DFT results

In7GaSe5S3 (space group P3m1) | rVV10 | formation energy per atom: -0.5 eV/atom
orthorhombic NbW3Mo2 (110) surface (space group Imma, No. 74), thickness t = 4.0 Å | HISS (remark: doubtful: it includes the strain energy of another functional's geometry) | E_surf: 3.7 J m-2
orthorhombic SrLaCo (space group Cmcm, No. 63) | r2SCAN | formation energy per atom: 0.1 eV/atom
monoclinic FeBi2F8 (110) surface (space group C2/m, No. 12), thickness t = 11.5 Å | WC (remark: doubtful: it includes the strain energy of another functional's geometry) | E_surf: 0.8 J m-2
rhombohedral Co3GaAl3 (space group R-3m, No. 166) | PBEsol+DMFT | calculated energy gap: 0.0 eV
monoclinic HfSi2O6 (space group C2/c, No. 15), Sn substituting for Si (SnSi), with 25% tin | HSE06 | cell parameter a: 9.966 angstrom | cell parameter along the b axis: 9.336 angstrom | unit-cell parameter c: 5.523 angstrom | ⟨d⟩ from the doped site to its 4 NNs: 1.913 angstrom | volume change per atom: 5.711 %
tetragonal Be2CuGaS4 (space group I-42m, No. 121), Sn substituting for Ga (SnGa), 1 of 4 replaced | HSE06 | calculated max. energy gap near E_F: 1.540 eV | calculated energy gap between occupied and unoccupied states: 0.000 eV
LaYSbO2 (space group I4mm), (100) surface, 9.8 Å film | HSE12 (remark: doubtful: it includes the strain energy of another functional's geometry) | E_surf: 0.8 J m-2
Pd3S (space group Cmcm), (100) surface, 14.6 Å film | PBEsol | work function: 4.3 eV
tetragonal Y2FeAl4Ge2 (space group I4/mmm, No. 139), neutral Ge-on-Al antisite defect (GeAl), cell size N_atoms = 36 | r2SCAN | average nearest-neighbor outward relaxation at the defect site: 0.008 angstrom | maximum atomic displacement in the host lattice: 0.062 angstrom
Hf2ZnC (space group P63/mmc) | PBEsol | formation energy per atom: -0.6 eV/atom
tetragonal Co8Sn (101) surface (space group I4/mmm, No. 139), thickness t = 9.7 Å | PBEsol | net magnetization: 1.4 μ_B/atom
monoclinic Pt3Sn2SeS9 (space group Cm, No. 8), two-dimensional (2D) nanosheet, 2 ML | HSE06+D3(BJ) (remark: doubtful) | E_vac − E_CBM: 4.6 eV
monoclinic Li2CaBr4 (110) surface (space group C2/m, No. 12), thickness t = 8.1 Å | r2SCAN | IP: 7.3 eV
hexagonal WAl5 (space group P6_322, No. 182), Cu substituting for W (CuW), 1 of 6 replaced | PBEsol | substitution energy E_sub: 1.8 eV
monoclinic TaMo3Ge7Si (space group Pm, No. 6), neutral Mo-on-Ge antisite defect (MoGe) (next to 4 Ge, 3 Mo and 1 Ta), 24-atom host supercell, chemical potentials taken from the elemental phases | MACE-MPA-0 (machine-learned potential) | formation energy: 1.6 eV
trigonal Hf5TiC3N3 (space group P3m1, No. 156), B substituting for C (BC) (site 1 of 3), 1 of 9 replaced | HSEsol | density of states within about 0.4 eV of the Fermi energy: 0.190 states/eV per atom
tetragonal ScHfAg4 (space group P4/mmm, No. 123) | LDA (VWN) | density of states within about 0.2 eV of the Fermi energy: 0.473 states/eV per atom
tetragonal TaMo (100) surface (space group P4/nmm, No. 129), thickness t = 6.4 Å | r2SCAN | work function: 3.9 eV
orthorhombic Ba2Au3Si (space group Pmm2, No. 25), neutral C interstitial (C_i), 24-atom host supercell, chemical potentials taken from the elemental phases | r2SCAN | formation energy: 0.4 eV
trigonal In5AlP5Sb (space group P3m1, No. 156), neutral P-on-In antisite defect (PIn) (site 1 of 5), 48-atom host supercell, chemical potentials taken from the elemental phases | r2SCAN | formation energy: 2.6 eV
monoclinic Ga2AlAsSe3 (010) surface (space group Cm, No. 8), thickness t = 7.7 Å | WC (remark: doubtful: it includes the strain energy of another functional's geometry) | E_surf: 0.4 J m-2
orthorhombic Ga2AsSb (110) surface (space group Pmn2_1, No. 31), thickness t = 8.1 Å | LDA | E_vac − E_CBM: 4.2 eV
monoclinic K2HSBr (space group P2_1/m, No. 11), neutral S monovacancy (VS), 40-atom host supercell, chemical potentials taken from the elemental phases | HSE06 | formation energy: 2.3 eV
Mn2FeGa (space group F-43m), (110) surface, 4.0 Å film | BEEF-vdW | density of states within about 0.2 eV of the Fermi energy: 1.224 states/eV per atom | spin polarization near the Fermi level: -32.91 % | largest single-site spin moment (m_max): 3.113 Bohr magnetons
hexagonal SiSn (11-20) surface (space group P6_3mc, No. 186), 4.2 Å thick hydrogen-passivated film | HSE06 | IP: 5.8 eV
monoclinic FeSbTe (001) surface (space group P2_1/c, No. 14), thickness t = 5.9 Å | PBEsol | net magnetization: 0.4 μ_B/atom
orthorhombic Ti2MnRh2AuAlGa (space group I2_12_12_1, No. 24) | r2SCAN | density of states within about 0.4 eV of the Fermi energy: 0.380 states/eV per atom | Ti2MnRh2AuGa2–Ti2MnRh2AuAl2 mixing energy (P-4m2 endmembers as reference): -0.674 meV/atom
D019 WIr3 (space group P6_3/mmc, No. 194), Pt substituting for W (PtW), 1 of 6 replaced | GAM (remark: doubtful: it includes the strain energy of another functional's geometry) | substitution energy E_sub: 1.9 eV
trigonal WMo2AlN4 (11-20) surface (space group P3m1, No. 156), thickness t = 5.9 Å | PBEsol (remark: doubtful: the gap is so narrow that the bands may be crossed or inverted) | calculated smallest direct gap: 0.109 eV
WC-type ZrSe (space group P-6m2, No. 187), neutral Se-on-Zr antisite defect (SeZr), 54-atom cell, Se-rich growth conditions | MACE-MPA-0 (machine-learned potential) (remark: doubtful) | formation energy: 0.1 eV
Mo2WNi3P3 (space group Amm2) | LDA | density of states within about 0.4 eV of the Fermi energy: 0.642 states/eV per atom